Calculated properties

Calculations on the C_N–Hf_Al complex in 2H-AlN (charge +1, spin 1/2, about C3v symmetry, nucleus: N with 4 Al at 1.90 to 1.95 Å, 5.09 Å from the atom with the most spin) with hybrid DFT (HSE06) yield an a_iso(¹⁴N) of 0.47 MHz, a ¹⁴N anisotropic hyperfine constant b (A∥ = a + 2b) of 0.47 MHz, a ¹⁴N nuclear quadrupole coupling constant of 0.49 MHz, a nuclear quadrupole coupling asymmetry η of 0.00, a net spin within the atom's Voronoi cell of 0.008 electrons and a N_p↑ − N_p↓ in the atom's PAW sphere of 0.006 electrons.